Q: What does r2SCAN meta-GGA give for Fe$_{3}$Co$_{7}$ (C2/m)?
A: The elongation ratio of the Wulff shape is 1, the flatness of the equilibrium crystal shape is 1, the area-weighted mean surface energy from the Wulff construction is 2.581 J/m2, the formation energy of a 5 nm nanoparticle is 0.114 eV atom⁻¹ and the sphericity (Wulff construction) is 0.94.

Task: estimate the r2SCAN+rVV10 result for Sc5Te8 (C2/m).
Answer: elongation ratio of the Wulff shape 1.11, flatness of the equilibrium crystal shape 1.029, surface area fraction of the dominant form on the equilibrium crystal shape 43 %, area-weighted mean surface energy from the Wulff construction 0.54 J/m2, formation energy of a 5 nm nanoparticle -1.225 eV atom⁻¹ and sphericity (Wulff construction) 0.92

Task: estimate the r2SCAN meta-GGA result for Gd$_{2}$CoSn$_{6}$ (Cmmm).
Answer: elongation ratio of the Wulff shape 1.03, flatness of the equilibrium crystal shape 1.01, surface area fraction of the dominant form on the equilibrium crystal shape 25 %, area-weighted mean surface energy from the Wulff construction 0.898 J/m2, formation energy of a 5 nm nanoparticle -0.226 eV atom⁻¹ and sphericity (Wulff construction) 0.95

Q: What does r2SCAN meta-GGA give for Y3HfO6 (P21/m) (remark: with most of the surface rearranged)?
A: The elongation ratio of the Wulff shape is 1.21, the flatness of the equilibrium crystal shape is 1.168, the surface area fraction of the dominant form on the equilibrium crystal shape is 40 %, the area-weighted mean surface energy from the Wulff construction is 0.88 J/m2, the formation energy of a 5 nm nanoparticle is -3.485 eV atom⁻¹ and the sphericity (Wulff construction) is 0.88.